First-principles data

compound  symmetry  method  G-modulus [GPa]  elastic modulus (E) [GPa]
Zn₂NiO₃  No. 164  r2SCAN+U  82  215
copper disulfide  No. 62  r2SCAN+rVV10  30  79
Ni₂CrOsO₆  No. 148  r2SCAN+U  110  279
spinel zinc cobaltite  -  r2SCAN+U  94  248
Cs2InSbCl6  Fm-3m  DFT (r2SCAN)  8  21
MnFeCo₂Al₃  No. 107  DFT (r2SCAN)  108  257
Mn₃MoO₆  No. 146  r2SCAN+U  50  133
zircon-type scandium arsenate  No. 141  DFT (r2SCAN)  77  199
Nb₃S₄  No. 186  r2SCAN+rVV10  75  182
FeRu₂  No. 63  DFT (r2SCAN)  138  350
ZnMnN₂  No. 1  DFT (r2SCAN)  52  140
Tl₃In₂O₅(OH)₅  No. 31  r2SCAN+rVV10  48  127
Ca₂Mn₃O₈  No. 12  r2SCAN+U  65  169
CuNiO2  Cmme  r2SCAN+U  77  202
La₁₁V₁₂O₃₆  No. 1  r2SCAN+U  84  218
Ge3SiO8  C2/m  DFT (r2SCAN)  165  410
Ti₅Cu₈Ga₃  No. 47  DFT (r2SCAN)  60  158
Fe2P-type Pd₂Ge  -  DFT (r2SCAN)  44  122
Mn₃Si₂O₉  No. 8  r2SCAN+U+rVV10  45  107
BeScON  No. 156  DFT (r2SCAN)  109  275
TaCoAs₂  No. 194  DFT (r2SCAN)  97  246
Mn₃Ag  No. 63  DFT (r2SCAN)  42  109
TaVRu₂  No. 139  DFT (PBEsol)  68  188
strontium magnesium fluoride  No. 36  DFT (r2SCAN)  36  92
rock-salt tin antimonide  -  r2SCAN+rVV10  33  83
Fe₃IrO₆  No. 206  DFT (r2SCAN)  66  181
FeCuGe  No. 57  DFT (r2SCAN)  38  103
Cu₇MgRh₆O₁₄  No. 2  DFT (r2SCAN)  39  109
Ca₄V₃O₇  No. 148  r2SCAN+U  94  232
K₂CaY₂Te₅  No. 160  r2SCAN+rVV10  20  49
FeOBr  P3m1  r2SCAN+U+rVV10  24  64
NiAs-type iron(II) sulfide  -  r2SCAN+rVV10  57  145